DFT results

compound	symmetry	theory	lowest crystal-field (d-d) exciton energy calculated with the BSE [eV]
calcium vanadium oxide CaV4O9	P4/n	the spin-polarised Bethe-Salpeter equation (on G0W0's levels from HSE06)	1.55
titanium vanadium oxide TiV2O4	Fd-3m	the spin-polarised Bethe-Salpeter equation (on G0W0's levels from HSE06)	1.15